First-principles data

Task: estimate the r2SCAN result for orthorhombic Y$_{2}$ScBN$_{4}$ [Pmmm, orthorhombic].
Answer: mass density 4.879 g/cm3, average nearest-neighbor distance ⟨d$_{NN}$⟩ 2.261 Å, lattice constant a 3.278 Å, b lattice parameter 4.639 Å, cell length c 6.483 Å and mean bond length between the B site and its 6 nearest neighbours 2.256 Å